Relaxed structures from a DFT study of Al on Si's site near the interface of SiO2 on the polar faces of 4H-SiC

They can include metastable forms and reference structures, such as a clean host or a free molecule. Learned potentials proposed many of the starting structures, and made any amorphous part.

A periodic cell (AlC182H16O126Si239, charge -1), relaxed in HSE06:
564
Lattice="10.6704 11.089 0 -11.524 11.089 0 -0.8096 0.6209 25.9901" pbc="T T T"
C 4.058 4.633 0.513
C 3.631 15.722 0.513
C 3.166 7.624 0.638
C 2.739 18.713 0.638
C 0.968 5.3 0.734
C -4.944 6.862 0.714
C 6.153 6.862 0.713
C -2.826 9.031 0.712
C 8.271 9.031 0.712
C -3.561 12.136 0.743
C 7.536 12.135 0.744
C -6.59 12.722 0.658
C 4.508 12.722 0.658
C 0.542 16.389 0.734
C 1.886 2.381 0.773
C -1.084 3.052 0.803
C -1.914 6.067 0.816
C 0.181 8.29 0.816
C -5.793 9.817 0.792
C 5.304 9.817 0.791
C -8.781 10.561 0.772
C 2.317 10.561 0.772
C -0.674 11.203 0.779
C 10.423 11.202 0.78
C 1.459 13.47 0.773
C -1.51 14.141 0.802
C -4.493 14.979 0.789
C 6.604 14.979 0.79
C -2.341 17.157 0.815
C -0.246 19.378 0.815
Si 2.75 5.851 1.183
Si -7.898 13.986 1.245
Si 3.2 13.986 1.245
Si 2.323 16.94 1.183
Si -6.223 8.086 1.343
Si 4.874 8.086 1.344
Si -4.065 10.327 1.284
Si 7.032 10.326 1.284
Si -5.79 16.218 1.305
Si 5.308 16.217 1.305
Si 0.606 3.579 1.399
Si -2.361 4.32 1.403
Si -0.227 6.584 1.448
Si -3.245 7.321 1.359
Si 1.893 8.819 1.356
Si -1.117 9.5 1.389
Si -7.064 11.043 1.373
Si 4.034 11.043 1.374
Si -10.066 11.751 1.394
Si 1.032 11.751 1.394
Si -4.928 13.265 1.363
Si 6.169 13.264 1.364
Si 0.18 14.668 1.399
Si -2.788 15.409 1.402
Si -0.654 17.673 1.447
Si -3.672 18.411 1.359
Si 1.466 19.908 1.356
Si -1.544 20.589 1.388
Si -1.893 12.454 1.511
Si 9.205 12.454 1.511
C 2.75 5.842 3.13
C 2.323 16.931 3.13
C -3.223 7.319 3.239
C -6.221 8.072 3.223
C 4.876 8.072 3.223
C 1.904 8.805 3.239
C -4.064 10.313 3.198
C 7.033 10.313 3.198
C -7.063 11.036 3.248
C 4.034 11.036 3.248
C -4.931 13.24 3.244
C 6.166 13.24 3.245
C -7.904 13.986 3.167
C 3.193 13.987 3.168
C -5.798 16.2 3.201
C 5.299 16.2 3.202
C -3.65 18.408 3.238
C 1.477 19.894 3.239
C 0.618 3.608 3.272
C -2.363 4.357 3.271
C -0.223 6.571 3.297
C -1.099 9.521 3.266
C -10.056 11.757 3.269
C 1.041 11.757 3.268
C -1.923 12.477 3.342
C 9.174 12.477 3.342
C 0.192 14.697 3.272
C -2.789 15.446 3.27
C -0.649 17.66 3.296
C -1.526 20.61 3.265
Si 2.341 4.125 3.828
Si 4.447 6.342 3.832
Si -4.507 8.572 3.841
Si 6.589 8.571 3.844
Si -6.216 14.476 3.849
Si 1.914 15.214 3.828
Si 4.02 17.43 3.829
Si 0.209 1.895 3.929
Si -0.653 4.844 3.9
Si -3.661 5.594 3.861
Si 1.496 7.072 3.859
Si -1.517 7.804 3.895
Si -7.492 9.307 3.872
Si 3.606 9.306 3.875
Si 0.617 10.026 3.887
Si 8.725 10.75 3.906
Si -2.373 10.75 3.906
Si -5.354 11.518 3.868
Si 5.743 11.517 3.87
Si -8.34 12.268 3.864
Si 2.757 12.268 3.864
Si -0.217 12.984 3.929
Si -3.227 13.722 3.898
Si 7.87 13.722 3.899
Si 4.882 14.475 3.851
Si -1.08 15.933 3.9
Si -4.088 16.684 3.861
Si 1.069 18.161 3.857
Si -1.944 18.893 3.894
Si 0.19 21.115 3.887
C 2.343 4.124 5.733
C -3.656 5.596 5.748
C 4.453 6.344 5.729
C 1.493 7.073 5.748
C -4.508 8.565 5.737
C 6.588 8.565 5.737
C -6.213 14.468 5.743
C 4.885 14.469 5.746
C 1.916 15.215 5.735
C -4.083 16.685 5.746
C 4.026 17.432 5.729
C 1.067 18.162 5.748
C 0.2 1.897 5.798
C -0.655 4.849 5.774
C -1.513 7.807 5.773
C -7.49 9.304 5.762
C 3.607 9.304 5.762
C 0.619 10.03 5.775
C -2.375 10.754 5.782
C 8.724 10.754 5.78
C -5.355 11.505 5.756
C 5.742 11.506 5.756
C -8.341 12.261 5.761
C 2.755 12.263 5.76
C -0.227 12.987 5.799
C -3.229 13.721 5.774
C 7.869 13.72 5.774
C -1.082 15.938 5.773
C -1.939 18.896 5.77
C 0.194 21.118 5.777
Si 0.642 3.628 6.384
Si -2.369 4.36 6.376
Si 2.763 5.842 6.386
Si -0.214 6.579 6.375
Si -3.233 7.327 6.365
Si -6.213 8.067 6.373
Si 4.884 8.067 6.387
Si 1.907 8.799 6.394
Si -1.087 9.532 6.403
Si -4.083 10.277 6.399
Si 7.015 10.276 6.401
Si -7.061 11.026 6.393
Si 4.035 11.026 6.395
Si -10.042 11.757 6.407
Si 1.055 11.757 6.408
Si -1.946 12.484 6.39
Si 9.152 12.483 6.39
Si -4.94 13.226 6.381
Si 6.158 13.224 6.383
Si -7.911 13.982 6.39
Si 3.185 13.981 6.39
Si 0.213 14.718 6.384
Si -2.799 15.451 6.378
Si -5.796 16.199 6.364
Si 5.302 16.199 6.363
Si 2.336 16.933 6.385
Si -0.643 17.668 6.373
Si -3.66 18.417 6.366
Si 1.48 19.887 6.392
Si -1.515 20.62 6.403
C -2.366 4.358 8.249
C -0.211 6.583 8.247
C -3.236 7.334 8.236
C -5.798 16.197 8.235
C 5.3 16.202 8.242
C -0.636 17.672 8.244
C -3.657 18.423 8.23
C 0.646 3.628 8.256
C 2.758 5.838 8.272
C -6.21 8.065 8.264
C 4.887 8.065 8.274
C -9.189 8.798 8.278
C 1.904 8.8 8.272
C -1.088 9.537 8.282
C -4.084 10.28 8.286
C 7.018 10.282 8.28
C -7.062 11.021 8.286
C 4.032 11.025 8.28
C -10.044 11.76 8.292
C 1.052 11.761 8.292
C -1.948 12.481 8.257
C 9.151 12.481 8.256
C -4.943 13.214 8.258
C 6.154 13.215 8.261
C -7.91 13.974 8.284
C 3.186 13.977 8.284
C 0.219 14.719 8.258
C -2.793 15.447 8.251
C 2.334 16.932 8.278
C -1.512 20.625 8.282
Si -1.055 3.105 8.849
Si -1.932 6.116 8.825
Si -4.535 14.947 8.839
Si 6.565 14.946 8.835
Si -2.36 17.208 8.828
Si 1.056 5.346 8.914
Si -4.932 6.832 8.888
Si -7.908 7.567 8.915
Si 3.18 7.563 8.929
Si 0.2 8.303 8.905
Si -2.801 9.047 8.903
Si -5.789 9.785 8.922
Si 5.311 9.794 8.937
Si -8.765 10.524 8.916
Si 2.335 10.521 8.917
Si -11.761 11.266 8.909
Si -0.663 11.267 8.909
Si -3.65 12.007 8.916
Si 7.449 12.004 8.921
Si -6.641 12.742 8.941
Si 4.454 12.74 8.944
Si -9.613 13.491 8.925
Si 1.484 13.49 8.926
Si -1.484 14.196 8.85
Si -7.488 15.701 8.919
Si 3.607 15.698 8.917
Si 0.627 16.436 8.911
Si -5.352 17.913 8.902
Si -0.229 19.391 8.901
Si -3.231 20.134 8.905
C -1.042 3.093 10.706
C -1.936 6.121 10.669
C -1.469 14.181 10.707
C -4.537 14.918 10.685
C 6.558 14.94 10.682
C -2.341 17.207 10.672
C 1.042 5.33 10.818
C -4.932 6.831 10.781
C 3.112 7.544 10.789
C -7.903 7.57 10.818
C 0.177 8.301 10.791
C -2.808 9.045 10.794
C -5.79 9.784 10.823
C 5.33 9.87 10.797
C -8.769 10.525 10.801
C 2.328 10.524 10.801
C -11.763 11.275 10.796
C -0.668 11.275 10.797
C -3.644 12.005 10.823
C 7.465 12.023 10.827
C -9.615 13.498 10.827
C 1.482 13.5 10.827
C -7.484 15.698 10.82
C 3.612 15.705 10.82
C 0.633 16.43 10.816
C -5.296 17.859 10.755
C -0.23 19.385 10.788
C -3.228 20.134 10.796
C -6.644 12.737 10.866
C 4.446 12.758 10.868
Si -2.363 4.354 11.087
Si -2.792 15.445 11.088
Si -5.325 5.093 11.384
Si 2.759 5.854 11.443
Si -0.256 6.561 11.392
Si -3.215 7.299 11.383
Si -9.201 8.801 11.415
Si 1.896 8.787 11.411
Si -1.089 9.543 11.392
Si -4.079 10.278 11.437
Si 7.011 10.287 11.434
Si -10.052 11.766 11.405
Si 1.05 11.76 11.404
Si -4.915 13.248 11.447
Si 6.179 13.253 11.445
Si -5.74 16.185 11.382
Si 2.34 16.934 11.449
Si -0.678 17.648 11.393
Si -3.644 18.377 11.382
Si -1.515 20.63 11.39
Si -1.507 1.429 11.45
Si 0.602 3.62 11.454
Si -6.196 8.061 11.46
Al 4.902 8.062 11.481
Si -7.076 11 11.478
Si 4.034 11.001 11.471
Si -1.935 12.514 11.45
Si -7.921 13.997 11.495
Si 3.174 13.997 11.497
Si 0.178 14.71 11.453
C -2.356 4.338 12.809
C -2.785 15.428 12.811
C -5.279 5.082 13.263
C -0.285 6.531 13.293
C -3.196 7.268 13.277
C -9.218 8.796 13.288
C 1.881 8.795 13.293
C -1.083 9.558 13.259
C -4.078 10.279 13.325
C 7.022 10.28 13.332
C -10.047 11.767 13.261
C 1.049 11.766 13.261
C -5.706 16.171 13.273
C -0.708 17.619 13.292
C -3.622 18.359 13.288
C -1.506 20.647 13.257
C -1.512 1.454 13.425
C 0.565 3.625 13.407
C 2.786 5.859 13.353
C -6.178 8.055 13.401
C -7.077 10.98 13.401
C 4.019 10.982 13.403
C -1.941 12.541 13.425
C -4.902 13.264 13.377
C 6.195 13.268 13.376
C 0.137 14.714 13.405
C 2.359 16.948 13.353
C 4.923 8.06 13.53
C -7.941 14.01 13.456
C 3.154 14.013 13.458
Si -0.901 4.793 13.836
Si -3.457 5.435 13.784
Si -1.499 7.813 13.837
Si -1.331 15.881 13.838
Si -3.888 16.529 13.786
Si -1.928 18.902 13.839
Si -2.741 2.88 13.865
Si -6.542 6.297 13.914
Si 4.558 6.31 13.941
Si 1.427 7.071 13.888
Si -10.481 10.045 13.876
Si 0.621 10.042 13.876
Si -2.367 10.775 13.922
Si 8.728 10.775 13.923
Si -3.168 13.971 13.867
Si 0.994 18.16 13.888
Si 0.224 1.874 13.988
Si 2.25 4.202 14.033
Si -4.432 8.525 13.953
Si 6.653 8.524 13.986
Si -7.542 9.215 14.027
Si -5.355 11.52 13.963
Si 5.742 11.515 13.958
Si -8.363 12.239 13.956
Si 2.737 12.233 13.954
Si -0.202 12.961 13.987
Si -6.174 14.504 13.953
Si 4.922 14.502 13.952
Si 1.819 15.285 14.034
Si 3.562 9.209 14.059
C -2.377 4.406 15.124
C -2.801 15.492 15.126
H 1.262 7.13 15.337
H 0.843 18.231 15.336
O -6.307 6.161 15.545
O -1.56 7.942 15.469
O -10.422 10.211 15.522
O 0.653 10.217 15.521
O -1.952 19.04 15.471
O 4.764 6.108 15.572
O -4.106 8.56 15.585
O 7.031 8.568 15.613
O -7.772 8.938 15.646
O -2.366 10.513 15.554
O 8.764 10.521 15.557
O -5.463 11.532 15.582
O 5.638 11.547 15.578
O -8.572 12.117 15.587
O 2.52 12.121 15.586
O -6.013 14.681 15.591
O 5.084 14.719 15.584
O 0.426 1.654 15.65
O 1.995 4.478 15.655
O 3.261 8.979 15.684
O -0.004 12.747 15.651
O 1.564 15.576 15.652
Si -2.61 9.002 16.115
Si -3 20.1 16.124
H -2.395 4.448 16.209
Si -9.995 11.631 16.209
Si 1.099 11.629 16.208
H -2.815 15.53 16.211
Si -6.351 15.957 16.524
Si 4.754 16.002 16.509
H -0.707 1.759 17.076
Si 2.402 5.123 17.091
O 2.447 6.737 17.101
Si -8.026 8.245 17.103
Si 3.051 8.246 17.121
Si -5.315 11.846 17.143
Si 5.787 11.851 17.138
H -1.133 12.848 17.075
Si 1.97 16.224 17.085
O 2.013 17.838 17.087
O -4.079 12.865 17.33
O 7.017 12.876 17.329
O -7.655 15.619 17.419
O 3.449 15.66 17.398
O -4.834 5.276 17.648
O -2.349 8.947 17.684
O -6.642 12.569 17.744
O 4.455 12.566 17.74
O -5.263 16.324 17.658
O -2.734 20.042 17.694
O -6.571 8.189 17.792
O 4.515 8.204 17.797
O -9.877 11.488 17.812
O 1.228 11.48 17.81
O -1.082 1.559 17.943
O -5.052 10.416 17.871
O 6.058 10.423 17.862
O -1.508 12.64 17.94
O -9.022 9.092 18.059
O 2.047 9.065 18.098
O 1.5 4.581 18.324
O 1.079 15.681 18.322
Si -2.918 13.246 18.383
Si 8.178 13.254 18.382
O -2.387 3.786 18.515
O -2.812 14.866 18.518
Si -5.531 9.072 18.638
Si 5.571 9.08 18.627
O -2.154 6.487 18.717
O -2.584 17.57 18.708
Si -2.713 7.995 18.93
Si -9.625 10.316 18.929
Si 1.47 10.318 18.939
Si -3.133 19.083 18.924
O -4.323 8.079 19.038
O -4.743 19.173 19.015
Si -6.985 13.306 19.148
Si 4.118 13.313 19.139
Si -5.232 5.044 19.24
O -8.548 13.683 19.292
O 2.555 13.696 19.278
Si -5.659 16.118 19.252
O 5.039 14.584 19.421
Si -2.413 5.079 19.488
O -6.064 14.572 19.453
Si -2.839 16.165 19.484
Si 1.875 3.709 19.648
Si 1.453 14.805 19.645
H -6.278 5.947 19.709
O 0.061 10.047 19.672
H -6.701 17.031 19.714
O -0.362 21.105 19.654
O -3.344 12.545 19.779
O 7.751 12.556 19.78
O -6.244 9.544 19.995
O 4.873 9.563 19.99
O -3.89 5.236 20.128
O -4.314 16.319 20.132
O 0.517 3.013 20.189
O -8.593 10.651 20.155
O 2.514 10.661 20.154
O 0.095 14.106 20.184
O -2.056 8.608 20.257
O -6.57 12.24 20.278
O 4.53 12.257 20.28
O -2.484 19.681 20.264
O -1.748 15.948 20.649
O -1.328 4.855 20.656
Si -7.046 10.757 20.668
Si 4.061 10.769 20.663
Si -1.013 9.697 20.822
Si -1.438 20.775 20.812
O 2.428 4.656 20.874
O 2.005 15.749 20.872
Si -0.522 3.602 21.294
O -1.858 10.979 21.33
O 9.246 10.977 21.308
Si -2.853 12.257 21.282
Si 8.247 12.254 21.278
Si -0.946 14.694 21.288
O -1.557 2.46 21.741
O -1.985 13.555 21.734
O 1.054 6.697 21.767
O 0.63 17.787 21.766
O -0.246 9.009 22.073
O -0.67 20.1 22.07
Si 1.653 5.244 22.175
O -6.582 10.68 22.219
O 4.518 10.688 22.217
O -4.181 12.034 22.205
O 6.923 12.027 22.204
Si 1.228 16.335 22.174
O 0.41 4.219 22.488
O -0.015 15.308 22.484
Si 0.195 7.633 22.767
Si -0.231 18.724 22.765
Si -5.477 11.53 23.063
Si 5.624 11.531 23.063
O -1.123 6.789 23.225
O -1.548 17.878 23.225
O 2.535 5.492 23.51
O 2.108 16.582 23.51
O -6.304 12.657 23.842
O 4.799 12.661 23.842
O 0.721 19.011 24.049
O -2.265 4.461 24.128
O 1.146 7.92 24.05
O -2.69 15.55 24.128
O -7.404 14.789 24.243
O 3.692 14.789 24.243
O -1.339 2.034 24.341
O -6.025 5.997 24.325
O -7.165 8.187 24.288
O 3.931 8.186 24.287
O -4.425 8.25 24.304
O -4.93 10.654 24.293
O 6.166 10.654 24.294
O -1.768 13.122 24.339
O -6.452 17.086 24.325
O -4.852 19.339 24.304
O -8.719 10.119 24.352
O 2.376 10.117 24.351
O -2.387 10.379 24.36
O -11.099 11.251 24.354
O -0.001 11.254 24.353
O -8.898 12.673 24.385
O 2.203 12.671 24.384
O -2.815 21.47 24.359
Si -1.506 5.876 24.494
Si -1.931 16.966 24.494
Si -7.846 16.263 24.618
Si 3.251 16.263 24.618
Si -5.783 7.517 24.839
Si 5.314 7.517 24.839
Si -8.66 8.565 24.781
Si 2.437 8.564 24.781
Si -3.785 9.678 24.85
Si 7.311 9.678 24.85
Si -7.444 13.293 24.765
Si 3.656 13.292 24.765
Si -9.6 11.325 24.923
Si 1.499 11.324 24.922
Si -1.466 11.631 24.909
Si 9.631 11.631 24.91
Si -2.299 3.123 25.072
Si -2.726 14.212 25.071
O -0.099 5.667 25.313
O -0.524 16.756 25.313
O -2.544 6.762 25.374
O -4.077 13.234 25.358
O 7.021 13.233 25.358
O -2.969 17.853 25.373
H 0.992 3.011 25.669
H -0.648 8.865 25.712
H -6.632 10.449 25.69
H 4.465 10.449 25.689
H 0.567 14.1 25.669
H -5.272 15.587 25.686
H 5.826 15.587 25.686
H -1.074 19.953 25.711
